Compound, Space group, Method, Remark, Formation energy per atom [eV/atom], experimental value
rhombohedral Au3 Nb1 Se3 Te1, "R3m, rhombohedral", GGA-PBEsol, -, -0.3, -
tetragonal Pd1 Rh2 Ti1, "P4/mmm, tetragonal", r²SCAN, -, -0.6, -
rhombohedral Al2 B2 Ba1 O7, "R32, rhombohedral", GGA-PBEsol, -, -2.9, -
monoclinic Cd4 Mg2 S1 Se4 Te1, "C2/m, monoclinic", PET-MAD-S 1.6 (machine-learned potential), -, -0.9, -
TaW2CN2, Amm2, DFT-LDA, doubtful: it includes the strain energy of another functional's geometry, -0.7, -
Mg5Pt3, Cmmm, HSE, doubtful: it relaxed to a cell whose proportions differ from the given one's by over 8%, -0.8, -
Cu4In3GaO8, P-3m1, r²SCAN, -, -1.3, -
trigonal Br1 O6 Pt1 Rb1, "P312, trigonal", r2SCAN+D3(BJ)-ATM, -, -0.4, -
rhombohedral Al2 Se3, "R-3c, rhombohedral", PET-OMat-S (machine-learned potential), -, -0.8, "Al2 Se3 (phase not stated): formation enthalpy -135 kcal/mol, or -1.17 eV/atom (298 K)"
orthorhombic Ca1 Cl3 Cs2 I1, "Immm, orthorhombic", r²SCAN, -, -2.3, -
tetragonal Al2 Mo3 Ta1 Ti4, "P4mm, tetragonal", MACE-MPA-0 (machine-learned potential), -, -0.3, -
Y2Br4ICl, Cm, r2SCAN+rVV10, -, -2.4, -
rhombohedral Cs2 H9 Mg3 Rb1, "R-3m, rhombohedral", HSE, -, -0.3, -
CsRb2PF6, R3, GGA-PBEsol, -, -2.5, -
cubic Fr2 I6 K1 La1, "Fm-3m, cubic", HSE, -, -1.8, -
Ta3Nb5Mo4, I4/mmm, r²SCAN, -, -0.1, -
monoclinic Lu1 Se4 Ta1, "P2/c, monoclinic", HSE, -, -1.2, -
tetragonal Au1 Li2 Na1 O1, "P4/mmm, tetragonal", WC, doubtful: it includes the strain energy of another functional's geometry, -1.0, -
SrCa3Pt6Zn2, R3m, r²SCAN, -, -0.9, -
tetragonal Al1 Hf1 S1, "P4/nmm, tetragonal", PET-OMAD-S (machine-learned potential), -, -1.0, -
orthorhombic B1 In3 P3 Sb1, "Amm2, orthorhombic", PET-MAD-S 1.6 (machine-learned potential), -, -0.1, -
rhombohedral Hg1 Pb4 S2 Se3, "R3m, rhombohedral", r2SCAN+rVV10, -, -0.4, -
monoclinic ordered Sc2Te1.75S1.25, "C2, monoclinic", MACE-MPA-0 (machine-learned potential), -, -1.5, -
hexagonal Cu1 In2 Ir1 Mg4, "P-6m2, hexagonal", r2SCAN+rVV10, -, -0.2, -
monoclinic Pb2 S3 Tl2, "C2/m, monoclinic", r²SCAN, -, -0.6, -
tetragonal Ca3 O7 Ti2, "I4/mmm, tetragonal", r²SCAN, -, -3.4, Ca3 O7 Ti2 (Cmc21): formation enthalpy -4004 kJ/mol (298 K)
MoPd2, Cmcm, GGA-PBEsol, -, -0.1, -
hexagonal BaBr2, -, GGA-PBEsol, -, -2.4, BaBr2 (Pnma): formation enthalpy -180.38 kcal/mol (298 K)
orthorhombic Cr2 Ni3 P3 Pd1, "Amm2, orthorhombic", HSE, -, -0.6, -
TiNbZn, Imm2, HSE, doubtful: it includes the strain energy of another functional's geometry, -0.1, -
trigonal N4 Y3 Zr2, "P-3m1, trigonal", HSE, doubtful: it includes the strain energy of another functional's geometry, -1.6, -
monoclinic Cs1 In1 O4 Rb1 Y1, "P2/m, monoclinic", GGA-PBEsol, -, -2.1, -